PtCoOSe(11-20) (#160), 6.3 Å film by GGA-PBE → conduction band minimum below the vacuum level 4.96 eV
GaSb, (110) film, about 11 Å thick by GGA-PBE → conduction band minimum below the vacuum level 4.06 eV
aluminum antimonide (AlSb) (#216), (110) slab, 8.7 Å film by HSE (remark: doubtful: the step to a band edge, which was taken from another method's bands, may not hold here) → conduction band minimum below the vacuum level 3.93 eV; vs lab value: electron affinity 3.65 eV (single crystal, (110) face, photoelectric threshold minus gap)
SnC (Pnnm), (001) surface, 3.5 Å film by GGA-PBE → conduction band minimum below the vacuum level 4.05 eV
3C-SiC (F-43m), (110) surface, 12.4 Å film, hydrogen-capped by GGA-PBE → conduction band minimum below the vacuum level 3.25 eV
Ir2SbAsS2(001) (#4), 17.7 Å film by PBE0@PBE → conduction band minimum below the vacuum level 4.07 eV
IGZO (InGaZnO4) (#160), (11-20) slab, 8.4 Å film by revPBE (remark: doubtful: the cell's symmetry or starting geometry may have kept it from a lower structure) → conduction band minimum below the vacuum level 4.52 eV
ordered Ga0.5Al0.5P(100) (#31), 5.8 Å film by HSE06@PBE → conduction band minimum below the vacuum level 4.30 eV